RbGeH2 in C2 / HSE / calculated energy band gap: 2.63 eV
CaPbCdO2Cl2 in Cm / SevenNet-l3i5 (machine-learned potential) / heat of formation: -1.69 eV atom⁻¹